formula	symmetry	system	functional	remark	result
B-type dysprosia	-	(100) slab, terminated by half a layer of O, with DyO beneath, from the bulk band edges	HSE06	4f levels left out	ionization potential 7.26 eV
spinel magnesium manganite	I41/amd, tetragonal	(001) slab, terminated by half a layer of Mg, with Mn2O4 beneath, from the bulk band edges	HSE06	-	ionization potential 6.33 eV
hexagonal Mg2Mo3O8	P63mc, hexagonal	V_O center, 6c site at fractional coordinates (0.49, 0.51, 0.58), growth optimized for forming this defect	r²SCAN with HSE06 band edges	-	formation energy with Fermi level in mid gap 2.58 eV
rutile germania	-	(Sb_Ge + Ga_Ge) complex	HSE06	-	net spin moment (charge 0) 0 μB